Simulation summary

When the reaction O-Ta(NMe2)3(OH)* + H2O → O-Ta(NMe2)2(OH)2* + HNMe2 (co-reactant's ligand exchange; following O-H* + Ta(NMe2)5 → O-Ta(NMe2)4* + HNMe2 and then O-Ta(NMe2)4* + H2O → O-Ta(NMe2)3(OH)* + HNMe2; the grafted Ta is bonded to one O of the surface) on (101) surface of α-cristobalite SiO2 with 4.9 Q³ silanols per nm² (1.63 nm² surface cell) is calculated with HSE06-D3(BJ)//r2SCAN+rVV10 (remark: not checked against measurements), the adsorption energy before reaction (negative if bound) is -0.92 eV, the reaction energy (from the separated reactants to the separated products) is -0.47 eV, the reaction energy (from the separated reactants to the adsorbed products, before desorption) is -1.46 eV and the desorption energy of the gaseous product is 0.98 eV.